Simulation summary

GGA-PBEsol predicts that the intermetallic SrCuZn2Ga(010) surface [Imm2, no. 44] (8.5 Å film) has an E_surf of 0.98 J/m². HSE gives the mercury zinc oxide HgZn3O4 [Pmn2_1, no. 31] a calculated electronic gap between occupied and empty levels of 1.239 eV. r²SCAN+SOC predicts that substitutional Ge on the Ga site (site 2 of 2) in Ga2AlB2P5 [Cm, no. 8] (1 in 10) (remark: doubtful: it includes the strain energy of another functional's geometry) has an energy of substitution of 1.79 eV. GGA-PBEsol gives the intermetallic CaTi2Ir3(110) surface [P4/mmm, no. 123] (8.6 Å film) an electron work function of 4.01 eV. PET-OMat-S (machine-learned potential) gives the Cd4HgSSe4(100) surface [Imm2, no. 44] (6.4 Å film) an E_surf of 0.27 J/m². DFT-LDA predicts that Cu3NiTe2Se2 [Cmm2, no. 35] has an electronic density of states near the Fermi level (within about 0.4 eV) of 0.750 states/eV per atom. r²SCAN predicts that a neutral interstitial H atom in intermetallic TiNb2Zn6 [P6/mmm, no. 191] (27-atom cell) has a largest displacement of a host atom of 0.176 Å. PBEsol+DMFT predicts that intermetallic FeRh2Al3 [P4/mmm, no. 123] has a largest paramagnetic-state d-shell local moment at long times of 0.426 Bohr magnetons, an instantaneous d-shell moment (maximum over sites) of 1.663 Bohr magnetons and a mass enhancement m*/m of 1.443. DD-r²SCANH gives Si substituting for Ge (site 3 of 3) in Ca5Ge3O11 [P-1] (1 in 6) a calculated largest energy gap near the Fermi level of 6.998 eV and a calculated electronic gap between occupied and empty levels of 6.998 eV. DFT-LDA gives substitutional Fe on the Mn site in intermetallic MnCo2 [Fd-3m, no. 227] (1 in 8) an electronic density of states near the Fermi level (within about 0.4 eV) of 1.470 states/eV per atom, a spin polarization around the Fermi energy of -17.62 %, a net μ_spin per cell of 48.17 Bohr magnetons and a highest spin magnetic moment among all atomic sites of 3.223 Bohr magnetons. rVV10 gives an ultrathin sheet of hafnium telluride Hf3Te2 [I4/mmm, no. 139] (3 layers) an electron work function of 4.17 eV. DD-PBE0 gives CaZn7O8 [P3m1] a calculated largest energy gap near the Fermi level of 2.961 eV and a calculated electronic gap between occupied and empty levels of 2.961 eV. EAM (force field) gives intermetallic TaCo2Ni [I-4m2, no. 119] a second-order elastic constant C44 of 99.81 GPa, a Voigt-Reuss-Hill Poisson ratio ν_VRH of 0.344, a polycrystalline longitudinal elastic wave velocity vl of 5.118 km s⁻¹, a polycrystalline transverse sound velocity of 2.495 km s⁻¹ and a θD from elastic constants of 362.6 K. GGA-PBEsol predicts that the MgCd2STe2(010) surface [Imm2, no. 44] (6.6 Å film) has an E_surf of 0.32 J/m². r²SCAN gives substitutional Rb on the Na site in sodium cadmium bromide Na2CdBr4 [Cmmm, no. 65] (1 in 8) a unit-cell parameter a of 8.708 Å, a b-axis lattice constant of 12.07 Å, a unit-cell edge length c of 4.139 Å, a ⟨d⟩ from the doped site to its 6 NNs of 3.249 Å and a change in average atomic volume of 5.845 %. HISS gives the (010) surface of Ca2PtP [Amm2] (6.4 Å film) (remark: doubtful: it includes the strain energy of another functional's geometry) an E_surf of 0.92 J/m². r²SCAN predicts that Cs2Lu2Bi2S [I4/mmm] has a unit-cell parameter a of 5.171 Å and a unit-cell edge length c of 19.84 Å. HSEsol predicts that I substituting for Br in cubic CsYbBr3 [Pm-3m] (1 in 24) (remark: 4f levels left out) has a calculated largest energy gap near the Fermi level of 5.345 eV and a calculated electronic gap between occupied and empty levels of 5.345 eV. r²SCAN+D3(BJ) predicts that the intermetallic TiV4Pt5(110) surface [P4/mmm, no. 123] (3.8 Å film) has an electron work function of 4.58 eV. DFT-LDA predicts that In3GaAl2AsP5 [Cm, no. 8] (remark: doubtful: it includes the strain energy of another functional's geometry) has a mixing enthalpy with respect to Cm In3GaAl2As6 and Cm In3GaAl2P6 of 7.311 meV per atom. r²SCAN+D3(BJ)-ATM gives the intermetallic Mg2Zr2Ti(110) surface [I4/mmm, no. 139] (4.3 Å film) an electron work function of 3.59 eV. GGA-PBEsol predicts that a neutral vacancy on the Zn sublattice in hafnium zinc nitride Hf4ZnN2 [P2_1/m, no. 11] (28-atom cell, from the pure elements) has a formation enthalpy of 1.58 eV. HSE06+D3(BJ) predicts that a neutral I interstitial in I [Cmcm, no. 63] (32-atom cell) has a calculated electronic gap between occupied and empty levels of 0.000 eV. r²SCAN+rVV10 gives LaMnSbO6 [P312, no. 149] a calculated energy band gap of 2.62 eV. MS0 gives the (100) face of calcium palladium manganese germanide CaPdMnGe2 [I-4m2, no. 119] (4.1 Å film) (remark: doubtful) a spin polarization around the Fermi energy of -13.80 %. PET-OMAD-S+D3(BJ) (machine-learned potential) gives the strontium magnesium selenide SrMg5Se6 [C2/m, no. 12] an incompressibility of 63 GPa. r²SCAN predicts that Cr substituting for Au in delta-AuSn [P63/mmc] (1 in 16) (remark: doubtful) has an electronic density of states near the Fermi level (within about 0.4 eV) of 0.329 states/eV per atom and a net μ_spin per cell of 4.457 Bohr magnetons. GGA-PBEsol predicts that substitutional Mn on the Ir site in L12 VIr3 (1 in 24) has a unit-cell parameter a of 3.787 Å, a ⟨d⟩ from the doped site to its 12 NNs of 2.651 Å and a change in average atomic volume of -0.565 %. PET-OMat-S (machine-learned potential) gives intermetallic Ga2Sn2Bi [I4/mmm, no. 139] a second-order elastic constant C11 of 44.10 GPa, a second-order elastic constant C12 of 48.59 GPa, a second-order elastic constant C13 of 33.68 GPa, a second-order elastic constant C33 of 60.90 GPa and a second-order elastic constant C44 of 2.92 GPa. r²SCAN gives the (010) surface of Sr5SnSe6 [C2/m] (6.5 Å film) an E_surf of 0.84 J/m². HSE gives Mg5Pt20Zn13Sn2 [C2/m] (middle pair) (remark: doubtful: it includes the strain energy of another functional's geometry) a pair binding energy (negative = bound) of -0.010 eV. GGA-PBEsol gives a neutral Pd antisite on the Si site (site 3 of 4) in hafnium palladium nickel silicide Hf2PdNiSi4 [Pm, no. 6] (32-atom cell, from the pure elements) a formation enthalpy of 0.43 eV.